DFT results

- monoclinic Ba24Sr5 (space group Cm): r2SCAN NN Ba–Ba separation 4.01 angstrom, NN Ba–Sr separation 4.28 angstrom
- orthorhombic Ca3LaIn2 (space group Pmc21): r2SCAN G-modulus 17.2 GPa, modulus of elasticity 43.6 GPa, Poisson's coefficient ν 0.27, crystal density 4.13 g cm⁻³, bulk modulus under hydrostatic loading 29.9 GPa, universal anisotropy index A^U 1.1
- tetragonal ordered Ta0.5Nb0.5Sn2 (space group I4/mcm): r2SCAN average volume of tantalum atoms by Bader partitioning 18.9 Å³, average volume of niobium atoms by Bader partitioning 16.7 Å³, average volume of tin atoms by Bader partitioning 25.1 Å³
- Hf2NbBi (space group P4/mmm): r2SCAN electronic DOS at the Fermi energy 0.58 per eV per atom